First-principles data

| formula | space group | system | method | remark | result |
|---|---|---|---|---|---|
| Ti4MoRh11 | #38 | close pair | HSE12s | doubtful: it includes the strain energy of another functional's geometry | pair interaction energy E_int (negative values indicate attraction) 0.103 eV |
| WTiV2O8 | #65 | iron incorporated on the vanadium sublattice, 1 in 4 | MS0 | - | N(E) within ~0.4 eV of EF 0.164 states/eV per atom; spin polarisation in the vicinity of the Fermi level 82.22 %; total spin magnetic moment of the cell 7.003 Bohr magnetons; maximum atom-resolved spin moment 1.777 Bohr magnetons |
| La2AsSe | #15 | - | HSE | doubtful: it includes the strain energy of another functional's geometry | heat of formation -2.07 eV per atom |
| MgSn2 | #12 | - | GGA-PBEsol | - | heat of formation -0.09 eV per atom |
| BaMgBiH | P4/nmm | (100) surface, 9.4 Å film | EV93 | - | theoretical energy gap 1.01 eV |
| (11-20)-oriented MgTi4InN2 surface | #187 | 7.6 Å film | r2SCAN+D3(BJ)-ATM | - | N(E) within ~0.2 eV of EF 0.711 states/eV per atom |
| WTi2O6 | - | thin (10-10)-oriented layer, about 13 Å thick (on the ordered crystal's own axes), with V for the outermost Ti | HISS | doubtful: this k-mesh is coarse for a metal | WF 3.72 eV |
| VSn2 | - | (0001) film, about 7 Å thick, with Pb for the outermost Sn | TASK | - | maximum atom-resolved spin moment 3.003 Bohr magnetons |
| YNi3AlB | P6/mmm | neutral C interstitial, 36-atom cell, from the pure elements | r2SCAN+rVV10 | - | ΔEf 2.00 eV |
| V3Fe3Al2 | #160 | neutral iron vacancy (site 3 of 3), 32-atom cell, from the pure elements | GGA-PBEsol | - | ΔEf 3.05 eV |
| (11-20)-oriented CdHg2ZnS4 surface | #156 | 4.0 Å film | GGA-PBEsol | - | theoretical energy gap 1.83 eV |
| Mg2HgZnTe4 | #6 | - | DFT-LDA | - | theoretical width of the largest electronic gap close to EF 0.537 eV; theoretical E_gap (HOMO-LUMO) 0.537 eV |